Simulation summary

Cu(111) (clean surface), surface Cu atom (bonded to H and 9 Cu; level with the adsorbate-free surface's top heavy atom; one of 3 alike) beside reacted Ge2H6 (split into Ge2H5 (on Cu) and H (on Cu)), coverage = 1.14/nm2 / r2SCAN ΔSCF on r2SCAN+rVV10 geometries (remark: its lab check passed, but had no case like this; other products may be lower) / copper 2p3/2 electron binding energy below the Fermi level after calibration against a single experimental peak 932.74 eV / EB(Cu 2p3/2) − EB(substrate Cu 2p3/2) -0.06 eV / Cu 2p3/2 core-level shift excluding final-state screening, relative to the same line of the substrate -0.12 eV / final-state component of the Cu 2p3/2 CLS (referenced to the substrate line) 0.06 eV